{"formula": "zircon-type calcium chromate", "xc": "HSE06", "remark": "doubtful: it includes the strain energy of another functional's geometry", "formation energy per atom [eV per atom]": -2.19, "expt.": "formation enthalpy -1379.1 kJ/mol (single crystal, 298 K)"}
{"formula": "TaTiNbAu", "sg": "P4mm", "xc": "RPA@r2SCAN", "formation energy per atom [eV per atom]": -0.13}
{"formula": "TiNi₄Ga", "sg": "F-43m", "xc": "PET-OMat-S (machine-learned potential)", "formation energy per atom [eV per atom]": -0.35}
{"formula": "Ag₄O₃", "sg": "I4₁/amd", "xc": "r2SCAN+D3(BJ)-ATM", "formation energy per atom [eV per atom]": -0.12}
{"formula": "RaPdF₆", "sg": "R-3m", "xc": "PET-MAD-S 1.6 (machine-learned potential)", "formation energy per atom [eV per atom]": -2.73}
{"formula": "CuIn3P2S2", "sg": "P-4m2", "xc": "r2SCAN+D3(BJ)-ATM", "formation energy per atom [eV per atom]": -0.51}
{"formula": "K₂Au₂Se₃S", "sg": "Amm2", "xc": "PBEsol", "formation energy per atom [eV per atom]": -0.58}
{"formula": "Ag₂SiS₃", "sg": "Cmc2₁", "xc": "PBEsol", "formation energy per atom [eV per atom]": -0.39}